compound & system & method & remark & initial-state O 1s core-level shift (CLS) from the mean O binding energy in the defect-free film [eV] & initial-state O 1s core-level binding energy shift relative to the same atom in the defect-free structure [eV] \\
\hline
InGaZnO$_{4}$ with an amorphous structure & O atom (bonded to 2 In, 1 Ga and 1 Zn; 3.23 Å from the defect) at an O vacancy holding one H (charge -1; as H on metal; the missing O was bonded to 1 Ga and 3 Zn; nearest metals Zn at 1.6 Å, Zn at 1.8 Å, Ga at 1.9 Å, Zn at 2.0 Å and In at 3.4 Å) & r²SCAN & not checked against measurements; a learned potential made the glass; metals trap two of the electrons, and in HSE06 such forms are almost never as stable as charge +1; without the cell's charged background, about 0.2 eV higher per unit of positive charge; with the core hole its sign may differ & 0.09 & -0.28 \\
amorphous gallium zinc oxide with an atomic Ga:Zn ratio of 1:2 & O atom (bonded to 1 Ga and 2 Zn; 3.04 Å from the defect) at an O vacancy (charge 0; the missing O was bonded to 1 Ga and 2 Zn; nearest metals Zn at 1.6 Å, Zn at 1.6 Å, Ga at 1.6 Å, Zn at 3.3 Å and Zn at 3.4 Å) & r²SCAN & not checked against measurements; a learned potential made the glass; with the core hole its sign may differ & 0.03 & -0.07 \\